First-principles data

According to HSE06 on r2SCAN geometries, an extra Ni atom in hydrogenated amorphous silicon nitride (SiN:H) with 20% H (charge +3, Fermi level at mid-gap, mean over cells' lowest sites) (remark: not checked against measurements; the glass is a bond-switching model; charge or spin leaves the guest in some cells; the guest binds to a flaw of the glass in some cells) has a solution energy relative to a free Ni atom of 1.62 eV.